Simulation summary

Q: What does r2SCAN+rVV10 give for C₁₂H₄I₄O₂S₄ in P1̄ (at 2 gigapascals) (remark: without LO-TO splitting)?
A: The top zone-centre optical mode is 3232 cm^-1.

Q: What does MACE-MPA-0 (machine-learned potential) give for Pd3Pt2Fe3 in R-3m (remark: not the ground state; without LO-TO splitting)?
A: The top zone-centre optical mode is 229 cm^-1.

Task: estimate the PBEsol result for ScBN2 in R3m (remark: without LO-TO splitting).
Answer: top zone-centre optical mode 978 cm^-1

Q: What does SevenNet-0 (machine-learned potential) give for Ba₂Zr₂O₅ in P4/mmm (remark: without LO-TO splitting)?
A: The top zone-centre optical mode is 430 cm^-1.

Task: estimate the PET-OMat-S (machine-learned potential) result for Ag₃Cu₃Sn₂ in R3m (remark: without LO-TO splitting).
Answer: top zone-centre optical mode 157 cm^-1

Q: What does rVV10 give for TaNb₅C₃Te₆ in Cm (remark: without LO-TO splitting)?
A: The top zone-centre optical mode is 537 cm^-1.

Task: estimate the PET-OMat-S (machine-learned potential) result for K₂In₂S₃Te in C2 (remark: without LO-TO splitting).
Answer: top zone-centre optical mode 317 cm^-1

Task: estimate the MACE-MPA-0 (machine-learned potential) result for Cr₂Ir in Cmcm (remark: without LO-TO splitting).
Answer: top zone-centre optical mode 221 cm^-1